amorphous InGaZnO4 cooled from the melt at 3 K/ps, Ga atom (bonded to 5 O; to 4 O without the defect; 2.37 Å from the defect) at interstitial H (charge -1; as a hydroxyl; nearest metals Ga at 2.4 Å, In at 2.7 Å, Ga at 2.7 Å, In at 2.9 Å and Ga at 3.2 Å) / r²SCAN (remark: such values missed their lab check; a learned potential made the glass; it may ionize in a larger cell; metals trap two of the electrons, and in HSE06 such forms are almost never as stable as charge +1) / ⁷¹Ga quadrupole coupling constant (C_Q) 20.6 MHz / quadrupole asymmetry parameter η 0.85
an isolated pair of neutral Ni and Ta atoms, lowest electronic state found / scalar-relativistic r2SCAN / E(next) − E(lowest) for the electron configurations found at R = 1.6 Å 0.18 eV / E(next) − E(lowest) for the electron configurations found at R = 1.8 Å 0.13 eV / E(next) − E(lowest) for the electron configurations found at R = 2 Å 0.12 eV
amorphous indium gallium zinc oxide with an atomic ratio of In:Ga:Zn = 1:4:1, O atom (of those within 4 Å) whose 1s level changes most at interstitial H (charge -1) / HSE06 on r2SCAN geometries (remark: such values missed their lab check; a learned potential made the glass; some sites include a lasting rearrangement of the glass; most sites probably have a lower form) / average magnitude of C_Q = e²qQ/h for ¹⁷O across 8 sites 5.29 MHz / 8-site minimum of the magnitude of C_Q = eQV_zz/h for O-17 3.83 MHz / max abs(C_Q) of ¹⁷O over 8 sites 5.94 MHz / site-to-site variation in the absolute ¹⁷O quadrupole coupling constant C_Q (1σ, 8 sites) 0.66 MHz
layered hexagonal (held flat) ZnO with uncompensated vacancies on 6.25% of the O sites, Zn48O45 cell at its equilibrium lattice parameters / r2SCAN+rVV10 (remark: not checked against measurements) / cell length a 3.368 Å / c 4.479 Å
gas-phase reaction SiH3(NsBu2) → SiH2(NsBu2) + H / CCSD(T)//PBE0-D3(BJ) / reaction enthalpy for bond cleavage at 298 K 371.9 kJ mol⁻¹
H-covered diamond(111), reaction H(g) + H* → H2(g) (abstraction by a radical) at a surface C atom, periodic surface cell, 0.88 nm² / HSE06-D3(BJ)//r2SCAN+rVV10 (remark: r2SCAN+rVV10 missed its lab check on barriers) / activation energy with respect to the adsorbed reactant 0.13 eV / transition-state energy relative to the separated reactants 0.14 eV / reverse reaction barrier relative to the adsorbed product state 0.29 eV / E_a,overall incl. desorption (largest energy increase from any state to a later one) 0.14 eV
otherwise H-covered Si(110), band of the Si-H stretch of SiH bonded to three Si (one mode per cell) at the reacting site after the step GeH3* → GeH* + H2(g) (at two bonded surface atoms (Si-GeH3 and Si-H)), 1.3 nm² cell / GGA-PBEsol (remark: not checked against measurements; the product may have lower forms; rough, from few k-points) / IR intensity per cell summed over both in-plane directions 40 km/mol
strontium replacing hafnium paired with a vacancy of oxygen at the 180-degree domain wall on (010) in polar orthorhombic (Pca21) Hf0.5Zr0.5O2, sign change of the tetragonal order parameter at a locally Pbca wall, polar sheets in register, layer-by-layer cation order along c, charge 0 defect at (x, y, z) = (0, 0, 0) and (0.25, -0.25, -0.25) of the nonpolar parent cell, 3-fold O site, one such defect every 53 Å² of wall, O crosses the metal plane during wall migration / LDA on r2SCAN+rVV10 geometries (remark: not checked against measurements) / barrier to domain-wall motion in the defect-free reference, same wall area 0.766 eV
tBuCOOH adsorbed on amorphous Si3N4 with 4.3 NH2 and 4.3 NH per nm², coverage 0.86 per nm², intact / r2SCAN+rVV10 (remark: one small patch, and a learned potential made the glass; the surface is metastable, as it has a lower form) / E_def(surface) 0.06 eV / ΔE_def of the adsorbate 0.18 eV / adsorbate-slab interaction energy, excluding deformation energies -1.32 eV / nonlocal dispersion contribution to the adsorption energy -0.35 eV
gaseous NbMe, name: methylniobium / binary-encounter-Bethe (BEB) theory on Hartree-Fock orbitals with an ωB97M-V threshold (remark: not checked against measurements; Hartree-Fock's electronic state may differ from DFT's) / σ_ion (total, electron impact, 8 eV) 0.373 Å² / σ_ion (total, electron impact, 10 eV) 1.22 Å² / σ_ion (total, electron impact, 12 eV) 2.34 Å² / σ_ion (total, electron impact, 15 eV) 3.84 Å² / σ_ion (total, electron impact, 20 eV) 6.01 Å² / σ_ion (total, electron impact, 30 eV) 8.34 Å²
cyclo-C(CH)CHCHCHCH_ads at the Rh(111) surface / rev-vdW-DF2 (remark: this method missed its lab check) / E_form using CH4 gas and H2 gas as references 5.14 eV
Au (Fm-3m) / r²SCAN (remark: not checked against measurements) / squared free-carrier (Drude) plasma energy 83.4 eV²
LaIrAs (I4_1md, no. 109), after r2SCAN structural relaxation / GGA-PBEsol / a-axis ρ₀λ figure of merit in the constant-mean-free-path approximation 19.7 ×10⁻¹⁶ Ω m² / c-axis ρ₀λ figure of merit in the constant-mean-free-path approximation 27.0 ×10⁻¹⁶ Ω m² / ρλ product (constant mean free path, from the direction-averaged conductivity) 21.6 ×10⁻¹⁶ Ω m²
the reaction SiN(CH3)2* → N(CH3)2* + Si* on Si-terminated PtSi(011) (axes b < a < c) / harmonic transition-state theory on optB88-vdW//rev-vdW-DF2 (remark: the same calculation in rev-vdW-DF2 missed its lab check on barriers) / log10 of the forward rate constant in s⁻¹ at 200 °C 11.3 / log10 of the forward rate constant in s⁻¹ at 300 °C 11.6 / log10 of the forward rate constant in s⁻¹ at 400 °C 11.8 / log10 of the reverse rate constant in s⁻¹ at 300 °C, per site at unit coverages 9.7
perovskite CaTiO3 with 6 La for Ca and 6 Al for Ti in 8 formula units, one quasi-random cell, stress-free, space group Amm2, pseudocubic axes a ≤ b ≤ c, single domain at 0 K and fixed strain / r2SCAN+rVV10 with PBEsol's Born charges and ε∞ (remark: not checked against measurements; r2SCAN+rVV10 overestimates undoped CaTiO3's permittivity) / ε_r along a between E = −1 and +1 MV/cm 37.0 / field-induced polarization along a at 1 MV/cm 3.19 μC cm⁻² / capacitive energy density at an a-axis electric field of 1 MV/cm 1.60 J/cm³
defect complex of N_O and F near the interface of amorphous Al2O3 on amorphous InGaZnO4, 6.5 Å into the a-InGaZnO4 from interface 1 / r²SCAN (remark: one site in one model; includes a wider rearrangement of the stack; an unsure charge correction; its depth differs with its charge; not checked against measurements) / E_b(F) at E_F = E_V of a-InGaZnO4 (vs. free F atom, E_b > 0 means bound) 4.88 eV / F binding energy with E_F at midgap of a-InGaZnO4 (free-atom reference, positive = bound) 4.12 eV
O interstitial in an Ru(0001)/amorphous Al2O3/Ru(0001) stack, 1.4 Å from the outermost electrode layer at interface 2, areal density 10.5×10¹³ cm⁻² / GGA-PBEsol (remark: one site in one model; not checked against measurements) / formation energy with E_F at the electrode Fermi level, relative to O2 molecules -2.99 eV
the gas-phase reaction Ti(C5Me5)(OMe)3 + H2O → Ti(C5Me5)(OH)(OMe)2 + MeOH / ωB97M-V//PBE0-D3(BJ) (remark: not checked against measurements) / ΔH_rxn at 298 K 8.9 kJ mol⁻¹ / Gibbs free energy of reaction at 298 K and 1 bar 4 kJ mol⁻¹ / Gibbs free energy of reaction at 500 K and 1 bar -1 kJ mol⁻¹ / Gibbs free energy of reaction at 700 K and 1 bar -6 kJ mol⁻¹
bare C54-TiSi2(001), intact adsorbed HF, coverage 0.64 per nm² / r2SCAN on r2SCAN+rVV10 geometries (remark: the thin slab distorts; the surface is metastable, as it has a lower form) / WF after adsorption 3.81 eV
hydroxyl-terminated hexagonal La2O3(0001) with a surface OH density of 10.0 nm⁻², surface O atom (bonded to H and 2 La, and to Hf of the adsorbate; 0.1 Å above the adsorbate-free surface's top heavy atom) beside the adsorbed product of the step O-H* + Hf(NMe2)4 → O-Hf(NMe2)3* + HNMe2, surface coverage 0.83 nm⁻² / HSE06 ΔSCF on r2SCAN+rVV10 geometries (remark: its lab check passed, but had no case like this; one of several forms of this termination; the surface is metastable, as it has a lower form; the substrate's O line converged slowly; the product may have lower forms; a little less sure, as it converged slowly) / oxygen 1s core-electron binding energy shift (ΔCEBE) from the same level in the substrate 2.81 eV
reaction CH3CH(O)CH2N(CH2)CH2* → CH3CH(O)CH2NCH2* + CH2* on Ni-terminated δ-Ni2Si(100) (axes b < a < c) / rev-vdW-DF2 (remark: not checked against measurements) / reaction energy with each species adsorbed separately 0.23 eV
SiC (F-43m, no. 216), shear plane (111), shear direction [1-10], remaining stresses zero / r²SCAN / volumetric strain at a shear strain of 42% -5.3 %
the gas-phase dissociative electron attachment e⁻ + CFCl2Br → CFClBr + Cl⁻ / B2GP-PLYP-D3(BJ)//ωB97X-D3(BJ) (remark: not checked against measurements) / thermochemical threshold at 0 K -0.42 eV
conversion of the ring species cyclo[CH2CH2CH2CH2CH]* to cyclo[CH2CH2CH2CHCH]* with release of H* onto Ru(0001) / harmonic transition-state theory on rev-vdW-DF2 (remark: this method missed its lab check on barriers) / log10 of the forward rate constant in s⁻¹ at 200 °C 12.9 / log10 of the forward rate constant in s⁻¹ at 300 °C 13.0 / log10 of the forward rate constant in s⁻¹ at 400 °C 13.0 / log10 of the reverse rate constant in s⁻¹ at 300 °C, per site at unit coverages 7.1